Simulation summary

| compound | symmetry | method | result |
|---|---|---|---|
| Pt8Ag | I4/mmm, #139 | HSE06 | near-Fermi-level density of states (DOS, window half-width ≈ 0.2 eV) 0.800 states/eV per atom |
| LaCoIrGe2 | I-4m2, #119 | HSE06 | near-Fermi-level density of states (DOS, window half-width ≈ 0.2 eV) 0.257 states/eV per atom; isotropic shear modulus μ (Hill approximation) 89.74 GPa; E_Hill 220.3 GPa; second-order elastic constant C11 258.6 GPa; second-order elastic constant C12 78.73 GPa; second-order elastic constant C13 88.42 GPa |